* HfO2 (polar orthorhombic, No. 29) doped with Ba and Nb on 6.25% and 12.5% of the cation sites respectively, zero external stress, random alloy modelled by one Hf26Nb4Ba2O64 SQS: r2SCAN+rVV10 ECN of Nb 6.4, mean bond length around Nb 2.040 Å, ECN of Hf 6.6, mean bond length around Hf 2.132 Å, ECN of Ba 6.8, mean bond length around Ba 2.506 Å